With MS2, we obtain for tetragonal IrRh2Sn [I4/mmm] (+3.6% axial strain in the [001] direction) a density of states within about 0.2 eV of the Fermi level of 1.115 states/eV per atom and a mean Fermi velocity of 2.404 10⁵ m/s.

With PBEsol, we obtain for Ta3Sn [Pm-3n] (+2.4% biaxial strain in the (001) plane, other dimensions held) a density of states within about 0.2 eV of the Fermi level of 1.115 states/eV per atom, an energy relative to the unstrained cell of 26.11 meV/atom and a mean in-plane stress, positive in tension of 9.499 GPa.

With r2SCAN, we obtain for WSi2 [P6/mmm] a density of states within about 0.2 eV of the Fermi level of 0.394 states/eV per atom and a mean Fermi velocity of 8.486 10⁵ m/s.

With LDA, we obtain for cubic Au3Cd [Fm-3m] a density of states within about 0.2 eV of the Fermi level of 0.280 states/eV per atom.

Calculations on full-Heusler MnCo2Ga with LAK yield a density of states within about 0.2 eV of the Fermi level of 0.847 states/eV per atom, a mean Fermi velocity of 2.942 10⁵ m/s, a spin polarisation near the Fermi level of -45.34 % and a largest spin moment on one atom of 3.153 μB. Experimentally, it has an ordered moment of 3 μB (L21, for Mn).

Calculations on orthorhombic LuRe2SiC [Cmcm] (at the lattice parameters of LaRe2SiC) with PBEsol yield a density of states within about 0.2 eV of the Fermi level of 0.482 states/eV per atom.

Calculations on MoTiN2 [P-6m2] with AM05 yield a density of states within about 0.2 eV of the Fermi level of 0.579 states/eV per atom and a mean Fermi velocity of 2.734 10⁵ m/s.

With PBE, we obtain for tetragonal HfWN2 [P4/mmm] a density of states within about 0.2 eV of the Fermi level of 0.541 states/eV per atom and a mean Fermi velocity of 6.263 10⁵ m/s.

With LDA, we obtain for LiAg3 [Cmmm] a density of states within about 0.2 eV of the Fermi level of 0.298 states/eV per atom and a mean Fermi velocity of 10.47 10⁵ m/s.

With PBE, we obtain for tetragonal Ca2FeNbO6 [P4/mmm] a density of states within about 0.2 eV of the Fermi level of 0.302 states/eV per atom, a spin polarisation near the Fermi level of -45.60 % and a largest spin moment on one atom of 2.801 μB.

Calculations on trigonal SnSi2Ge3 [P3m1] (biaxially strained by +3% in the (0001) plane) with r2SCAN+rVV10 yield a density of states within about 0.2 eV of the Fermi level of 0.030 states/eV per atom.

With PBE, we obtain for monoclinic Sc5N4P [C2/m] a density of states within about 0.2 eV of the Fermi level of 0.096 states/eV per atom.

With PBEsol, we obtain for rock-salt aluminum arsenide a density of states within about 0.2 eV of the Fermi level of 0.400 states/eV per atom and a mean Fermi velocity of 7.501 10⁵ m/s.

Calculations on monoclinic AgS [C2/c] (under biaxial strain of -2.4% in the (001) plane, other dimensions fixed) with LDA yield a density of states within about 0.2 eV of the Fermi level of 0.401 states/eV per atom, a mean Fermi velocity of 5.828 10⁵ m/s, an energy relative to the unstrained cell of 10.54 meV/atom and a mean in-plane stress, positive in tension of -3.999 GPa.

Calculations on TiTeSe [P3m1] with LDA yield a density of states within about 0.2 eV of the Fermi level of 0.418 states/eV per atom and a mean Fermi velocity of 3.570 10⁵ m/s.

Calculations on hexagonal MoRu [P-6m2] (under biaxial strain of +2.4% in the (0001) plane, other dimensions fixed) with r2SCAN+SOC yield a density of states within about 0.2 eV of the Fermi level of 0.968 states/eV per atom, a mean Fermi velocity of 4.650 10⁵ m/s, an energy relative to the unstrained cell of 34.06 meV/atom and a mean in-plane stress, positive in tension of 14.80 GPa.

Calculations on L12 TiPd3 [Pm-3m] (at the lattice parameters of FePd3) with PBE (remark: doubtful) yield a density of states within about 0.2 eV of the Fermi level of 0.338 states/eV per atom.

Calculations on monoclinic Cr2VAs2I2 [C2/m] with PBE yield a density of states within about 0.2 eV of the Fermi level of 0.237 states/eV per atom, a spin polarisation near the Fermi level of 88.99 % and a largest spin moment on one atom of 3.694 μB.

With r2SCAN+rVV10, we obtain for trigonal Hf2S2SeTe [P3m1] a density of states within about 0.2 eV of the Fermi level of 0.186 states/eV per atom.

With RPBE, we obtain for rock-salt zirconium nitride [Fm-3m] a density of states within about 0.2 eV of the Fermi level of 0.340 states/eV per atom and a mean Fermi velocity of 10.11 10⁵ m/s.

With PBE, we obtain for an atomically thin sheet of MoReSe4 (+3% equibiaxial in-plane strain) a density of states within about 0.2 eV of the Fermi level of 0.560 states/eV per atom.

With PBE, we obtain for rhombohedral LiHN2O6 [R32] (remark: doubtful) a density of states within about 0.2 eV of the Fermi level of 0.483 states/eV per atom.

Calculations on tetragonal Mn6SnGe [P4/mmm] with LDA (remark: not the ground state) yield a density of states within about 0.2 eV of the Fermi level of 1.276 states/eV per atom, a spin polarisation near the Fermi level of 28.21 % and a largest spin moment on one atom of 1.881 μB.

With rSCAN, we obtain for hexagonal TaV2N3 [P-6m2] (remark: doubtful) a density of states within about 0.2 eV of the Fermi level of 0.095 states/eV per atom.